compound & space group & theory & result \\
\hline
KLiTiS$_{3}$ & C2/c & r2SCAN with spin–orbit coupling & spin splitting ΔE$_{VB}$ 0.00 meV; valence-band spin-splitting strength α$_{v}$ 0.00 eV Å; conduction-band spin splitting Δ$_{c}$ 0.00 meV; SOC-induced spin-splitting parameter α (conduction band) 0.00 eV Å \\
BiMgF$_{5}$ & P2$_{1}$/c & r2SCAN with spin–orbit coupling & spin splitting ΔE$_{VB}$ 0.00 meV; valence-band spin-splitting strength α$_{v}$ 0.00 eV Å; conduction-band spin splitting Δ$_{c}$ 0.00 meV; SOC-induced spin-splitting parameter α (conduction band) 0.00 eV Å \\
Ta$_{3}$TeIBr$_{6}$ & P3m1 & r2SCAN with spin–orbit coupling & spin splitting ΔE$_{VB}$ 27 meV; valence-band spin-splitting strength α$_{v}$ 0.13 eV Å; conduction-band spin splitting Δ$_{c}$ 19 meV; SOC-induced spin-splitting parameter α (conduction band) 0.12 eV Å \\
RbCd$_{2}$Cl$_{5}$ & Cmcm & r2SCAN with spin–orbit coupling & spin splitting ΔE$_{VB}$ 0.00 meV; valence-band spin-splitting strength α$_{v}$ 0.00 eV Å; conduction-band spin splitting Δ$_{c}$ 0.00 meV; SOC-induced spin-splitting parameter α (conduction band) 0.00 eV Å \\
Sr$_{2}$YAg$_{5}$S$_{6}$ & C2/m & r2SCAN with spin–orbit coupling & spin splitting ΔE$_{VB}$ 0.00 meV; valence-band spin-splitting strength α$_{v}$ 0.00 eV Å; conduction-band spin splitting Δ$_{c}$ 0.00 meV; SOC-induced spin-splitting parameter α (conduction band) 0.00 eV Å \\
Ag2S2O7 & C2/m & r2SCAN with spin–orbit coupling & spin splitting ΔE$_{VB}$ 0.00 meV; valence-band spin-splitting strength α$_{v}$ 0.00 eV Å; conduction-band spin splitting Δ$_{c}$ 0.00 meV; SOC-induced spin-splitting parameter α (conduction band) 0.00 eV Å \\
GaC$_{3}$NH$_{12}$ & R3m & r2SCAN with spin–orbit coupling & spin splitting ΔE$_{VB}$ 0.00 meV; valence-band spin-splitting strength α$_{v}$ 0.06 eV Å; conduction-band spin splitting Δ$_{c}$ 0.00 meV \\
KMgH2F & P4/mmm & r2SCAN with spin–orbit coupling & spin splitting ΔE$_{VB}$ 0.00 meV; valence-band spin-splitting strength α$_{v}$ 0.00 eV Å; conduction-band spin splitting Δ$_{c}$ 0.00 meV; SOC-induced spin-splitting parameter α (conduction band) 0.00 eV Å \\
Ba$_{5}$As$_{3}$H & P6$_{3}$/mcm & r2SCAN with spin–orbit coupling & spin splitting ΔE$_{VB}$ 0.00 meV; valence-band spin-splitting strength α$_{v}$ 0.00 eV Å; conduction-band spin splitting Δ$_{c}$ 0.00 meV; SOC-induced spin-splitting parameter α (conduction band) 0.00 eV Å \\
TlSnSbO$_{6}$ & P4$_{2}$nm & r2SCAN with spin–orbit coupling & spin splitting ΔE$_{VB}$ 0.00 meV; conduction-band spin splitting Δ$_{c}$ 0.00 meV \\
K$_{3}$H$_{2}$Br & P-3m1 & r2SCAN with spin–orbit coupling & spin splitting ΔE$_{VB}$ 0.00 meV; valence-band spin-splitting strength α$_{v}$ 0.00 eV Å; conduction-band spin splitting Δ$_{c}$ 0.00 meV; SOC-induced spin-splitting parameter α (conduction band) 0.00 eV Å \\
Cs2AuBr7 & I4/mmm & r2SCAN with spin–orbit coupling & spin splitting ΔE$_{VB}$ 0.00 meV; valence-band spin-splitting strength α$_{v}$ 0.00 eV Å; conduction-band spin splitting Δ$_{c}$ 0.00 meV; SOC-induced spin-splitting parameter α (conduction band) 0.00 eV Å \\
CsMgBr3 & P63/mmc & r2SCAN with spin–orbit coupling & spin splitting ΔE$_{VB}$ 0.00 meV; valence-band spin-splitting strength α$_{v}$ 0.00 eV Å; conduction-band spin splitting Δ$_{c}$ 0.00 meV; SOC-induced spin-splitting parameter α (conduction band) 0.00 eV Å \\
Ca$_{5}$Po$_{4}$Se & Immm & r2SCAN with spin–orbit coupling & spin splitting ΔE$_{VB}$ 0.00 meV; valence-band spin-splitting strength α$_{v}$ 0.00 eV Å; conduction-band spin splitting Δ$_{c}$ 0.00 meV; SOC-induced spin-splitting parameter α (conduction band) 0.00 eV Å \\
double perovskite Cs$_{2}$NaYCl$_{6}$ & - & r2SCAN with spin–orbit coupling & spin splitting ΔE$_{VB}$ 0.00 meV; valence-band spin-splitting strength α$_{v}$ 0.00 eV Å; CB split-off energy 0.051 eV; conduction-band spin splitting Δ$_{c}$ 0.00 meV; SOC-induced spin-splitting parameter α (conduction band) 0.00 eV Å \\
Li$_{3}$Ba$_{2}$NbN$_{4}$ & C2/c & r2SCAN with spin–orbit coupling & spin splitting ΔE$_{VB}$ 0.00 meV; valence-band spin-splitting strength α$_{v}$ 0.00 eV Å; conduction-band spin splitting Δ$_{c}$ 0.00 meV; SOC-induced spin-splitting parameter α (conduction band) 0.00 eV Å \\
SnO$_{2}$ & I4/m & r2SCAN with spin–orbit coupling & spin splitting ΔE$_{VB}$ 0.00 meV; valence-band spin-splitting strength α$_{v}$ 0.00 eV Å; conduction-band spin splitting Δ$_{c}$ 0.00 meV; SOC-induced spin-splitting parameter α (conduction band) 0.00 eV Å \\
K2Tl2CdF6 & C2/m & r2SCAN with spin–orbit coupling & spin splitting ΔE$_{VB}$ 0.00 meV; valence-band spin-splitting strength α$_{v}$ 0.00 eV Å; conduction-band spin splitting Δ$_{c}$ 0.00 meV; SOC-induced spin-splitting parameter α (conduction band) 0.00 eV Å \\
TlBiTeSe & R3m & r2SCAN with spin–orbit coupling & spin splitting ΔE$_{VB}$ 80 meV; valence-band spin-splitting strength α$_{v}$ 1.8 eV Å; conduction-band spin splitting Δ$_{c}$ 86 meV; SOC-induced spin-splitting parameter α (conduction band) 2.1 eV Å \\
C$_{14}$H$_{12}$CdN$_{8}$S$_{2}$ & C2/c & r2SCAN with spin–orbit coupling & spin splitting ΔE$_{VB}$ 0.00 meV; valence-band spin-splitting strength α$_{v}$ 0.00 eV Å; conduction-band spin splitting Δ$_{c}$ 0.00 meV; SOC-induced spin-splitting parameter α (conduction band) 0.00 eV Å \\
Rb$_{2}$SiSeS$_{2}$ & C2/m & r2SCAN with spin–orbit coupling & spin splitting ΔE$_{VB}$ 0.00 meV; valence-band spin-splitting strength α$_{v}$ 0.00 eV Å; conduction-band spin splitting Δ$_{c}$ 0.00 meV; SOC-induced spin-splitting parameter α (conduction band) 0.00 eV Å \\
RbKReH9 & Pnma & r2SCAN with spin–orbit coupling & spin splitting ΔE$_{VB}$ 0.00 meV; valence-band spin-splitting strength α$_{v}$ 0.00 eV Å; conduction-band spin splitting Δ$_{c}$ 0.00 meV; SOC-induced spin-splitting parameter α (conduction band) 0.00 eV Å \\
AgAl$_{3}$As$_{2}$Te$_{2}$ & P-4m2 & r2SCAN with spin–orbit coupling & spin splitting ΔE$_{VB}$ 0.00 meV; valence-band spin-splitting strength α$_{v}$ 0.05 eV Å; conduction-band spin splitting Δ$_{c}$ 0.00 meV \\
K$_{3}$La$_{3}$TiS$_{8}$ & R-3m & r2SCAN with spin–orbit coupling & spin splitting ΔE$_{VB}$ 0.00 meV; valence-band spin-splitting strength α$_{v}$ 0.00 eV Å; conduction-band spin splitting Δ$_{c}$ 0.00 meV; SOC-induced spin-splitting parameter α (conduction band) 0.00 eV Å \\